GaY2LaO6 (space group Ibca, orthorhombic)
functional: r²SCAN
atomic volume: 14.7 A^3/atom

Ti2YN2 (space group Immm, orthorhombic)
functional: r²SCAN
formation energy: -1.62 eV atom⁻¹

Sn2InCo (space group I4/mmm, tetragonal)
functional: r²SCAN
atomic volume: 21.8 A^3/atom

antifluorite Ca2Si
functional: diffusion Monte Carlo on cohesion (with LDA's fixed nodes, against r²SCAN)
change in cohesive energy on going from DFT to diffusion QMC: -0.26 eV atom⁻¹

LaNi2Au3Sb4 (space group Pc)
functional: r²SCAN+rVV10
atomic volume: 21.1 A^3/atom

AgGaTeI2 (space group Cm)
functional: AFQMC on cohesion (with the RPA's size correction)
AFQMC atomization energy per atom: 2.65 eV atom⁻¹
proportion of the cohesion energy arising from correlation effects: 49 %

VOsTi4Na2O14 (space group R3m, rhombohedral)
functional: r²SCAN+U
atomic volume: 10.7 A^3/atom

Sr2FeRuO6 (space group Fm-3m)
functional: r²SCAN, by a search for non-collinear orders
net magnetisation with non-collinear spins allowed: 0.00 μB per formula unit